Simulation summary

Task: estimate the r²SCAN shifted to the HSE06 gap result for PmTb2HoN4 (P2/m).
Answer: zero-frequency electronic refractive index 3.31, optical dielectric constant 10.9, index of refraction n for 589 nm light 2.83, Δn (long-wavelength limit) 0.013, Δn at 589 nm 0.010 and optical absorption edge at 1 μm⁻¹ (direct transitions only) 0.89 eV

Task: estimate the r²SCAN+rVV10 result for MnSeS (No. 160).
Answer: magnetic moment per atom 0.0 μ_B/atom